First-principles data

A Mn-for-Ir substitution (next to 6 Al, 2 Ir and 3 Ta) in TaIrAl (P6̄2m, No. 189) (1 of 9 replaced) was studied in v2-sregTM, where its D(E) averaged from about 0.4 eV below to about 0.4 eV above E_F equals 0.400 states/eV per atom.
A B-for-P substitution in Zr₄CuP (P4/mcc, No. 124) (1 of 4 replaced) was studied in DFT-PBEsol, where its D(E) averaged from about 0.4 eV below to about 0.4 eV above E_F equals 0.941 states/eV per atom.
CaIrAl₃Ga₃ (P4mm, No. 99) was studied in DFT (r2SCAN), where its D(E) averaged from about 0.4 eV below to about 0.4 eV above E_F equals 0.321 states/eV per atom.
Within DFT-PBEsol, a Pt-for-Pd substitution in LaPdGa (P6̄m2, No. 187) (16.7% Pt doping) is found to have a D(E) averaged from about 0.4 eV below to about 0.4 eV above E_F of 0.769 states/eV per atom.
Within DFT-PBEsol, Ba₅As₂ (C2/c, No. 15) is found to have a D(E) averaged from about 0.4 eV below to about 0.4 eV above E_F of 0.978 states/eV per atom.
Ti₂PtSiGe (Pmc2₁, No. 26) was studied in GAM, where its D(E) averaged from about 0.4 eV below to about 0.4 eV above E_F equals 0.639 states/eV per atom and its mixing energy relative to Ti₂PtSi₂ and Ti₂PtGe₂ in the P4/mbm structure equals 9.383 meV/atom.
A Cd-for-Cu substitution (site 5 of 5) in AgCu₇ (P2/m, No. 10) (1 of 28 replaced) was studied in DFT-PBEsol, where its D(E) averaged from about 0.4 eV below to about 0.4 eV above E_F equals 0.299 states/eV per atom.
MnFe₃PdNi₅ (Pmm2, No. 25) was studied in DFT-PBEsol, where its D(E) averaged from about 0.4 eV below to about 0.4 eV above E_F equals 1.089 states/eV per atom, its degree of spin polarisation around E_F equals -13.65 %, its G_Hill equals 75.95 GPa, its polycrystalline Young's modulus (Hill) equals 188.0 GPa, its Γ-point frequency of the computational cell's topmost phonon branch equals 295.6 cm⁻¹ and its largest local spin magnetic moment μ_spin equals 2.755 μB.
2H-niobium diselenide was studied in r²SCAN+D3(BJ) (remark: doubtful: a reported test of magnetic order or of stability may not show what is said of it), where its D(E) averaged from about 0.4 eV below to about 0.4 eV above E_F equals 0.713 states/eV per atom.
A neutral interstitial He atom in ZrIBr₂ (Cmcm, No. 63) (periodic cell with 32 atoms) was studied in HSE06+D3(BJ) (remark: doubtful: the cells may differ in a second way, such as a distortion that only some of them made, so their differences needn't come from the stated change), where its D(E) averaged from about 0.4 eV below to about 0.4 eV above E_F equals 0.109 states/eV per atom.
A F-for-C substitution (next to 6 Ta) in Ta₃Ti₂V₂C₇ (R3̄m, No. 166) (4.76% F doping) was studied in r²SCAN+SOC, where its D(E) averaged from about 0.4 eV below to about 0.4 eV above E_F equals 0.314 states/eV per atom.
Within r²SCAN+SOC, a neutral vacant Pt site in HfRhPtZn (I4̄m2, No. 119) (periodic cell with 32 atoms) is found to have a D(E) averaged from about 0.4 eV below to about 0.4 eV above E_F of 0.337 states/eV per atom.
RhPd₄Zn₅ (P4/mmm, No. 123) was studied in HSE12s, where its D(E) averaged from about 0.4 eV below to about 0.4 eV above E_F equals 0.202 states/eV per atom.
Within DFT (r2SCAN), a neutral vacant La site in La₂Pd₃RuGe₄ (P4̄m2, No. 115) (periodic cell with 30 atoms) is found to have a D(E) averaged from about 0.4 eV below to about 0.4 eV above E_F of 0.454 states/eV per atom.
A neutral Sn-on-Ge antisite (site 1 of 5) in SnGe5Si8 (R3m) (42-atom cell) was studied in GFN1-xTB (tight binding), where its D(E) averaged from about 0.4 eV below to about 0.4 eV above E_F equals 0.105 states/eV per atom.
A Zn-for-Al substitution (6-fold site) in Cu₂Al₃ (P3̄m1, No. 164) (1 of 18 replaced) was studied in HSE12s, where its D(E) averaged from about 0.4 eV below to about 0.4 eV above E_F equals 0.231 states/eV per atom.
Within r²SCAN+SOC, a Nb-for-vanadium substitution in VMo₄ (R3̄m, No. 166) (1 of 7 replaced) is found to have a D(E) averaged from about 0.4 eV below to about 0.4 eV above E_F of 0.522 states/eV per atom.
Within DFT-PBEsol, neutral Ga on the Ag site (site 2 of 2) in Ag₆ZnGa₅ (C2/m, No. 12) (periodic cell with 36 atoms) is found to have a D(E) averaged from about 0.4 eV below to about 0.4 eV above E_F of 0.333 states/eV per atom.
Within DFT (r2SCAN), ordered TiTa₀.₅Nb₀.₅C₂ (Pmm2, No. 25) is found to have a D(E) averaged from about 0.4 eV below to about 0.4 eV above E_F of 0.295 states/eV per atom.
Within DFT-PBEsol, a neutral vacant Al site (2-fold site) in RhAl₅ (I4/mcm, No. 140) (periodic cell with 48 atoms) is found to have a D(E) averaged from about 0.4 eV below to about 0.4 eV above E_F of 0.374 states/eV per atom.
Within vdW-DF, BaMgGa (P4/nmm, No. 129) is found to have a D(E) averaged from about 0.4 eV below to about 0.4 eV above E_F of 0.725 states/eV per atom.
Within DFT-PBEsol, a neutral vacant Nb site in Ta₃Nb₂VC₆ (C2/m, No. 12) (periodic cell with 36 atoms) is found to have a D(E) averaged from about 0.4 eV below to about 0.4 eV above E_F of 0.345 states/eV per atom.
Within DFT (r2SCAN), a neutral interstitial H atom in SrNi₄SbAs₂ (P4/mmm, No. 123) (periodic cell with 32 atoms) is found to have a D(E) averaged from about 0.4 eV below to about 0.4 eV above E_F of 0.622 states/eV per atom.
Ir2Si (Pnma) was studied in HISS, where its D(E) averaged from about 0.4 eV below to about 0.4 eV above E_F equals 0.280 states/eV per atom.
Within r²SCAN+SOC, B2 TiRu (Pm3̄m, No. 221) is found to have a D(E) averaged from about 0.4 eV below to about 0.4 eV above E_F of 0.248 states/eV per atom.
An Ag-for-Ru substitution in WC-type ruthenium monoboride (1 of 18 replaced) was studied in DFT (LDA), where its D(E) averaged from about 0.4 eV below to about 0.4 eV above E_F equals 0.356 states/eV per atom.
A Re-for-Pt substitution in Pt₂Si₃ (P6₃/mmc, No. 194) (25% Re doping) was studied in HSE03, where its D(E) averaged from about 0.4 eV below to about 0.4 eV above E_F equals 0.339 states/eV per atom.
Within DFT (r2SCAN), V substituting for Ni in LaNiO3 (R-3c) (12.5% V) (remark: doubtful) is found to have a D(E) averaged from about 0.4 eV below to about 0.4 eV above E_F of 0.108 states/eV per atom.
Within DFT (r2SCAN), Li substituting for Ag in AgCd (Pm-3m) (6.25% Li) is found to have a D(E) averaged from about 0.4 eV below to about 0.4 eV above E_F of 0.250 states/eV per atom.
Within DFT-PBEsol, a neutral Sc vacancy in Sc4Sn3 (I-43d) (28-atom cell) (remark: doubtful: the average over energy may be far from the value at the Fermi level itself, and can even change the other way) is found to have a D(E) averaged from about 0.4 eV below to about 0.4 eV above E_F of 0.664 states/eV per atom.
Within DFT-PBEsol, a sheet of ZrVTe₄ is found to have a D(E) averaged from about 0.4 eV below to about 0.4 eV above E_F of 0.650 states/eV per atom, a degree of spin polarisation around E_F of 40.12 % and a largest local spin magnetic moment μ_spin of 1.394 μB.
Within DFT (r2SCAN), a neutral N interstitial in Ti3TaAl2N2 (P3m1) (32-atom cell) is found to have a D(E) averaged from about 0.4 eV below to about 0.4 eV above E_F of 0.399 states/eV per atom.